First-principles data

Compound & Space group & Functional & Net magnetic moment [μB per atom] \\
\hline
LiGeSi$_{2}$As$_{3}$ & C2/m & r2SCAN+rVV10 & 0.0 \\
KRh$_{2}$As$_{2}$ & I4/mmm & r2SCAN & 0.0 \\
Hf$_{5}$C$_{4}$N & Immm & r2SCAN & 0.0 \\
Na$_{5}$SiP$_{3}$ & P2$_{1}$/c & r2SCAN & 0.0 \\
TaPt$_{2}$ & Cmcm & r2SCAN & 0.0 \\
Ba2In2Si3O10S & Pca21 & r2SCAN & 0.0 \\
Ni2RuSi6 & P-3m1 & r2SCAN & 0.0 \\
Ba$_{2}$Sr$_{4}$La$_{3}$W$_{6}$N$_{18}$ & Immm & r2SCAN & 0.0 \\
Lu$_{2}$Os & I4/mmm & r2SCAN & 0.0 \\
GeS & R-3 & r2SCAN+rVV10 & 0.0 \\
NiRhAl$_{2}$ & P4/mmm & r2SCAN+rVV10 & 0.0 \\
Au$_{3}$InO$_{6}$ & C2/m & r2SCAN & 0.0 \\
BiAlSnO$_{6}$ & P4$_{2}$nm & r2SCAN+rVV10 & 0.0 \\
W$_{4}$Ni$_{5}$Pt$_{3}$ & P2 & r2SCAN & 0.0 \\
CaYSiBO$_{6}$ & Cm & r2SCAN & 0.0 \\
Sc4Se3S3 & P21/m & r2SCAN+rVV10 & 0.0 \\
Ca$_{4}$Ta$_{2}$O$_{9}$ & P3c1 & r2SCAN & 0.0 \\
Zr$_{3}$SnO$_{8}$ & P$\bar{4}$m2 & r2SCAN & 0.0 \\
K$_{2}$NaTlSn$_{2}$O$_{6}$ & Cm & r2SCAN & 0.0 \\
K$_{2}$Zr$_{3}$Pd$_{9}$P$_{7}$ & P$\bar{6}$ & r2SCAN+rVV10 & 0.0 \\
Lu$_{6}$Ge$_{4}$O$_{17}$ & P2/c & HSE06 & 0.0 \\
SrAuO2 & C2/m & r2SCAN & 0.0 \\
Ba$_{2}$PtZnC$_{6}$ & P$\bar{6}$m2 & r2SCAN+rVV10 & 0.0 \\
KBa$_{3}$InAs$_{2}$Te$_{2}$ & P2/m & r2SCAN+rVV10 & 0.0 \\